Simulation summary

With transition-state theory on r²SCAN+rVV10, we obtain for (dimethylamino)trimethylsilane adsorbed on bare amorphous HfO2 (1.19 nm² cell) (remark: one patch of a glass that a learned potential made) an Arrhenius Ea for molecular desorption at 250 °C of 1.66 eV, a log10 of the prefactor of molecular desorption in s⁻¹ at 250 °C of 19.0, a log10(k_des/s⁻¹) for molecular desorption at 150 °C of -0.8, a log10(k_des/s⁻¹) for molecular desorption at 250 °C of 3.0, a log10(k_des/s⁻¹) for molecular desorption at 350 °C of 5.6 and a log10(k_des/s⁻¹) for molecular desorption at 450 °C of 7.4.